phonons alone in r2SCAN, at 300 K run on Tb2GeH3 (Cmcm) finished: r2SCAN electron mean free path at 300 K = 7.0 nm
phonons alone in r2SCAN, at 300 K run on Lu2BC2 (I4/mmm) finished: r2SCAN electron mean free path at 300 K = 6.8 nm
phonons alone in r2SCAN, at 300 K run on TbCoIn5 (P4/mmm) finished: r2SCAN electron mean free path at 300 K = 15.1 nm
phonons alone in r2SCAN, at 300 K run on stage-1 potassium graphite finished: r2SCAN electron mean free path at 300 K = 20.5 nm
phonons alone in r2SCAN, at 300 K run on ScHfN2 (P4/mmm) finished: r2SCAN electron mean free path at 300 K = 11.1 nm
phonons alone in r2SCAN, at 300 K run on YZrNbB6 (R3m) finished: r2SCAN electron mean free path at 300 K = 35.0 nm
phonons alone in r2SCAN, at 300 K run on Zr2B2N (P-6m2) finished: r2SCAN electron mean free path at 300 K = 8.9 nm
phonons alone in r2SCAN, at 300 K run on Cu7AuAl16 (Fm-3m) finished: r2SCAN electron mean free path at 300 K = 18.5 nm
phonons alone in r2SCAN, at 300 K run on InTaS2 (P-6m2) finished: r2SCAN electron mean free path at 300 K = 6.1 nm
phonons alone in r2SCAN, at 300 K run on TiV2B6 (Cmmm) finished: r2SCAN electron mean free path at 300 K = 8.5 nm
phonons alone in r2SCAN, at 300 K run on ScHf3Be4Ge4 (P-3m1) finished: r2SCAN electron mean free path at 300 K = 12.6 nm
phonons alone in r2SCAN, at 300 K run on Ni9In7Ga2 (P6/mmm) finished: r2SCAN electron mean free path at 300 K = 13.2 nm